Computed values

We ran r2SCAN+rVV10 on α-MoO3(010) following HCl adsorption on the bare surface to θ = 1.5 nm⁻² (1.29 nm² cell) (remark: the slab may be too thin) and found that its modification-induced vacuum level shift, measured against the potential deep inside the slab is 0.00 eV.
We ran rev-vdW-DF2//r2SCAN+rVV10 on the previously adsorbate-free (110) face of rutile-structure GeO2 loaded with 8.4 HBr per square nanometer (1.07 nm² cell) (remark: a rebuilt layer, which a real surface needn't reach; sensitive to the slab's thickness) and found that its modification-induced vacuum level shift, measured against the potential deep inside the slab is -1.49 eV.
When the clean In0.5Ga0.5As(110) surface after uptake of 4.1 Cl atoms/nm² (1.46 nm² cell) is calculated with HSE06//r2SCAN+rVV10 (remark: a rebuilt layer, which a real surface needn't reach; r2SCAN+rVV10 missed its lab check on level shifts; the alloy is an ordered stand-in), the modification-induced vacuum level shift, measured against the potential deep inside the slab is 1.31 eV.
We ran RPBE//r2SCAN+rVV10 on GaN(0001), with NH2 on three in four of the top Ga atoms and NH3 on the rest, after replacing 2.9 NH2 per nm² by Br (1.05 nm² cell) (remark: a rebuilt layer, which a real surface needn't reach; the polar slab has an unscreened field) and found that its modification-induced vacuum level shift, measured against the potential deep inside the slab is 1.19 eV.
When β-Si3N4(10-10) with 4.5 NH2 and 4.5 NH per nm², after adsorbing 1.5 HCl per nm² (1.32 nm² cell) is calculated with r2SCAN+rVV10, the modification-induced vacuum level shift, measured against the potential deep inside the slab is 0.89 eV.
We ran RPBE//r2SCAN+rVV10 on Cl-covered diamond(100) at 2.0 Cl atoms/nm², starting from the clean (2×1) symmetric-dimer surface (1.01 nm² cell) (remark: r2SCAN+rVV10 missed its lab check on level shifts; r2SCAN+rVV10's magnetism here may be an artefact) and found that its modification-induced vacuum level shift, measured against the potential deep inside the slab is 0.05 eV.
We ran rev-vdW-DF2//r2SCAN+rVV10 on HCl/Cu2O(111) (14.5 molecules nm⁻² adsorbed on the clean surface) (1.24 nm² cell) (remark: a rebuilt layer, which a real surface needn't reach) and found that its modification-induced vacuum level shift, measured against the potential deep inside the slab is 0.45 eV.
We ran r2SCAN+rVV10 on a rearranged form of α-cristobalite SiO2(101) with NH2, after replacing 4.9 NH2 per nm² by F (1.63 nm² cell) (remark: a rebuilt layer, which a real surface needn't reach; the surface is metastable, as it has a lower form) and found that its modification-induced vacuum level shift, measured against the potential deep inside the slab is 2.09 eV.
We ran r2SCAN+rVV10 on initially clean m-ZrO2(001) after O → 2 Br exchange at 5.6 O/nm² (rearranged structure) (1.07 nm² cell) (remark: a rebuilt layer, which a real surface needn't reach) and found that its modification-induced vacuum level shift, measured against the potential deep inside the slab is 0.71 eV.
We ran r2SCAN+rVV10 on 4H-SiC(000-1) with each top C singly capped by H, 1.0 H per nm² of which are replaced by Br (0.98 nm² cell) (remark: on the hexagonally stacked one of this polytype's two terraces; this method missed its lab check on level shifts) and found that its modification-induced vacuum level shift, measured against the potential deep inside the slab is 0.47 eV.
We ran rev-vdW-DF2//r2SCAN+rVV10 on the clean AlN(10-10) surface after uptake of 6.5 F atoms/nm² (0.93 nm² cell) (remark: a rebuilt layer, which a real surface needn't reach) and found that its modification-induced vacuum level shift, measured against the potential deep inside the slab is 1.60 eV.
When initially bare GaAs(110), after adsorbing 26.6 O per nm² (1.35 nm² cell) is calculated with RPBE//r2SCAN+rVV10 (remark: a rebuilt layer, which a real surface needn't reach; r2SCAN+rVV10 missed its lab check on level shifts), the modification-induced vacuum level shift, measured against the potential deep inside the slab is -0.05 eV.